{"formula": "scission of chemisorbed H2O into adsorbed OH and adsorbed H on CsCl-type RuSi(110) with Ru/Si termination", "xc": "rev-vdW-DF2", "O-H distance in the transition state (breaking bond) [Å]": 1.31, "magnitude of the transition state's imaginary frequency (rigid slab) [cm-1]": 1293, "net Bader charge on the adsorbate in the transition state [e]": -0.42, "zero-point correction to the forward barrier [eV]": -0.17}